| Formula | Symmetry | Functional | Result | measured |
|---|---|---|---|---|
| WB5 | P-6m2 | DFT (r2SCAN) | magnetization M 0.00 μB per atom | - |
| NaLi(BF4)2 | P21/c | r²SCAN0 | formation energy per atom -3.27 eV atom⁻¹ | - |
| BaMnSi2O6 | P21 | r²SCAN+U | V/N 13.8 Å³/atom | - |
| LiCaC2N | P1 | DFT (r2SCAN) | V/N 12.3 Å³/atom | - |
| NaCoF4 | Fdd2 | r²SCAN+U | formation energy per atom -2.43 eV atom⁻¹ | - |
| Cs3Sr2Br2Cl5 | I4/mmm | r²SCAN0 | V/N 39.0 Å³/atom | - |
| Zn3As2 | Pn-3m | hybrid DFT (HSE06) | calculated density 5.60 g/cm³; E_compound − E_competing phases 196 meV per atom | Zn3As2 (phase not stated): density = 5.578 g/cm³ (300 K, pycnometry) |
| Ag2Br3 | P-1 | HSEsol | magnetization M 0.03 μB per atom | - |